DFT results

- MnIrPt2 [P4/mmm], neutral Mn-on-Ir antisite, 32-atom cell: DFT (PBEsol) (remark: doubtful: the run may have ended in a false, metastable or unconverged electronic or spin state) total spin magnetic moment of the cell 3.558 μB
- BaNiO₃ [No. 186], Be substituting for O, 4.17% Be doping: DFT (PBEsol) total spin magnetic moment of the cell 2 μB, largest local magnetic moment (spin contribution) 0.637 μB
- BaInTaO5 [C2/c], neutral Ba vacancy, 32-atom cell: MS0 total spin magnetic moment of the cell 2 μB, largest local magnetic moment (spin contribution) 0.511 μB
- AgTlSnF₆ [No. 149], neutral native Tl interstitial, simulation box of 27 atoms: TASK total spin magnetic moment of the cell 0.995 μB, largest local magnetic moment (spin contribution) 0.189 μB
- CdZnGeO₄ [No. 8], neutral Cd vacancy (5-fold site), simulation box of 28 atoms: vdW-DF-C09 total spin magnetic moment of the cell 2 μB, largest local magnetic moment (spin contribution) 0.425 μB
- Fr₂AgInCl₆ [No. 225], neutral Cl vacancy, simulation box of 40 atoms: DFT (PBEsol) (remark: doubtful) total spin magnetic moment of the cell 0.500 μB, largest local magnetic moment (spin contribution) 0.122 μB
- CuFeI₄ [No. 5], Mn substituting for Fe, 1/6 substitution: DFT (PBEsol) total spin magnetic moment of the cell 1 μB, largest local magnetic moment (spin contribution) 3.906 μB
- GaAl₅P₅As [No. 156], neutral P vacancy (site 5 of 5), simulation box of 48 atoms: HLE16 (remark: doubtful) total spin magnetic moment of the cell 1.002 μB
- Mn₃PtN [No. 115], neutral He at an interstitial site, simulation box of 40 atoms: HSE06 hybrid DFT total spin magnetic moment of the cell 1.877 μB, largest local magnetic moment (spin contribution) 3.513 μB
- ordered Mg₀.₂₅Cd₀.₇₅Te [No. 38], Bi substituting for Cd (site 1 of 2), 8.33% Bi doping: r²SCAN+D4 total spin magnetic moment of the cell 1 μB, largest local magnetic moment (spin contribution) 0.360 μB
- SrHfO₃ [No. 62], Bi substituting for Hf, 1/8 substitution: r²SCAN+D3(BJ) (remark: doubtful: the moment doesn't fit the electron count, so bands are partly filled on this k-mesh) total spin magnetic moment of the cell 0.778 μB, largest local magnetic moment (spin contribution) 0.138 μB
- monoclinic YNbO₄, K substituting for Y, 1/4 substitution: r²SCAN+rVV10 total spin magnetic moment of the cell 2 μB, largest local magnetic moment (spin contribution) 0.492 μB
- α2-Ti₃Al, Fe substituting for Ti, 1/18 substitution: r2SCAN meta-GGA (remark: doubtful: the moment doesn't fit the electron count, so bands are partly filled on this k-mesh) total spin magnetic moment of the cell 3.487 μB, largest local magnetic moment (spin contribution) 2.857 μB
- TaVFe4 [F-43m], neutral Ta-on-V antisite, 24-atom cell: PBEsol+SOC (remark: doubtful: the result may owe much to the strain of another method's geometry) total spin magnetic moment of the cell 19.56 μB, largest local magnetic moment (spin contribution) 1.600 μB
- MoS₂Cl₃ [No. 14], neutral Mo-on-Cl antisite defect (site 3 of 3), simulation box of 24 atoms: optB88-vdW (remark: doubtful) total spin magnetic moment of the cell 0.312 μB, largest local magnetic moment (spin contribution) 0.823 μB
- wurtzite-stannite MgCu₂SiS₄, Hf substituting for Cu, 1/8 substitution: TM total spin magnetic moment of the cell 0.998 μB